We ran LDA on r2SCAN+rVV10 geometries on a shorted capacitor of wurtzite Al0.67Sc0.33N (0001) between Mo(110) electrodes (8 cation planes thick, ordered alloy with zigzag chains of the rarer cation, bcc Mo strained to fit the film, single domain, with Mg in place of all the outermost cations at its top interface) (remark: not checked against measurements; an interface reacted; such voltages were far off in lab checks, mostly with the wrong sign) and found that its built-in voltage (top electron barrier minus bottom, at zero displacement field) is 0.22 V.
We ran HISS on an N vacancy with 2 F atoms added near the interface between Al2O3 and GaN(0001) (Al2O3/GaN interface 2, nitrogen-polar (000-1) orientation of the GaN, 0.9 Å into the GaN) (remark: one site in one model; includes a wider rearrangement of the stack; its depth differs with its charge; not checked against measurements) and found that its binding energy (positive if bound) relative to 2 free F atoms (charge +1 before and after) is 9.21 eV, its binding energy (positive if bound) relative to 2 free F atoms (Fermi level at mid-gap of GaN) is 9.21 eV and its binding energy (positive if bound) relative to 2 free F atoms (Fermi level at the CBM of GaN) is 9.05 eV.
When a regular O atom near the interface of SiO2 on Si0.5Ge0.5(001) strained to Si (0.5 Å into the amorphous SiO2 from interface 2, total charge +1, reaction: H in a bond of the channel → H on the interface's O) is calculated with r2SCAN (remark: one path at one site in one model; not checked against measurements), the reaction energy (final less initial state) is 0.38 eV.
We ran BEEF-vdW on rescaled rev-vdW-DF2 geometries on interstitial oxygen just below the palladium (111) surface (6 O adatoms per cell (10.1 nm⁻²), the most weakly bound one moved to its preferred site between 2.15 and 4.3 Å deep while the rest remain adsorbed) (remark: the same calculation in rev-vdW-DF2 missed its lab check on pure metals) and found that its energy relative to O on the surface is 0.52 eV.
When a vacancy of Be in wurtzite BeO (space group P63mc) (net spin 3 μB at charge +1 and 2 μB at charge 0) is calculated with r2SCAN, the mass-weighted displacement ΔQ between the charge states (+1/0) is 0.57 amu^½ Å and the largest displacement of an atom between the charge states (+1/0) is 0.06 Å.
We ran HSE06 on r2SCAN geometries on an O atom (bonded to 1 In, 1 Ga and 1 Zn; 1.63 Å from the defect) at interstitial H (charge +1; as a hydroxyl; nearest metals Ga at 2.6 Å, Zn at 2.6 Å, In at 2.7 Å, In at 2.7 Å and In at 2.7 Å) in In-Ga-Zn oxide (amorphous, 2:3:1 metal atomic ratio) (remark: such values missed their lab check; a learned potential made the glass; the structure isn't a minimum in HSE06; includes a lasting rearrangement of the glass) and found that its quadrupole coupling C_Q of ¹⁷O is -4.47 MHz.
We ran HSE06 on r2SCAN geometries on an O atom (bonded to 1 In and 3 Zn; 3.21 Å from the defect) at an O vacancy holding one H (charge +1; as H on metal; the missing O was bonded to 4 Zn; nearest metals Zn at 1.9 Å, Zn at 2.0 Å, Zn at 2.2 Å, Zn at 2.3 Å and Zn at 2.7 Å) in amorphous In-Zn oxide (In:Zn = 1:5) (remark: such values missed their lab check; a learned potential made the glass; the sign means little, as η is near 1) and found that its quadrupole coupling C_Q of ¹⁷O is 2.60 MHz.
When the band of the symmetric Hf-O stretch of O bonded to C and Hf (one mode per cell) at the reacting site after the step O-Hf(OMe)3* → O-HfH(OMe)2* + H2C=O (earlier: Hf(OMe)4 monomer binds at O-H and loses OMe as MeOH) on Q³ α-cristobalite SiO2(101) surface (4.9 SiOH nm⁻²) (lateral cell size 1.6 nm²) is calculated with r2SCAN+rVV10 (remark: such values missed their lab check in r2SCAN+rVV10; the product may have lower forms; less sure, as it couples to atoms that were held), the harmonic wavenumber is 494 cm-1.
We ran harmonic transition-state theory on r2SCAN+rVV10//rev-vdW-DF2 on the fragmentation Ta(CH3)NCl2(a) → TaNCl2(a) + CH3(a) on (10-11)-oriented ε-TaN with nitrogen termination (remark: the same calculation in rev-vdW-DF2 missed its lab check on barriers; an earlier saddle may be higher) and found that its log10 of the forward rate constant in s⁻¹ (200 °C) is 6.4, its log10 of the forward rate constant in s⁻¹ (300 °C) is 7.5, its log10 of the forward rate constant in s⁻¹ (400 °C) is 8.2 and its log10 of the backward rate constant in s⁻¹ (300 °C, per site at unit coverages) is 2.3.
When a free-standing (110) film of 6 cation layers cut from rutile (P42/mnm) SnO2 (2×1 cell, bare, doped with 2 N for O and 1 O vacancy per 43 Å² cell, dopants in the second cation layer) is calculated with r2SCAN on r2SCAN+rVV10 geometries (remark: not checked against measurements), the solution energy (taking up NH3 and giving off H2O) is 2.872 eV per N and the change on doping in the vacuum-level step (face near the dopants minus far face) is 0.19 eV.
When SiH3CH3(ads) → SiH2CH3(ads) + H(ads) on C54 TiSi2(111) (Si termination, CH3 precoverage 10.3 nm⁻²) (simulation cell of 1.36 nm² in the surface plane) is calculated with harmonic transition-state theory on rev-vdW-DF2 (remark: this method missed its lab check on clean surfaces' barriers; the layer has a lower arrangement that the search missed; the barrier may be too high, as the path starts above the reactants' lowest state; the surface itself rearranges; counts from the reactant's rearranged layer; may include a further rebuilding of the surface), the log10 of the reaction probability per collision from the gas (300 °C, if the layer doesn't block it) is -22.0.
We ran DD-RSH-CAM on Re on Zn's site in MgZn3Se4 (space group P-43m) (an ordered alloy) (remark: a charge may not be stable) and found that its highest stable charge is 3 e.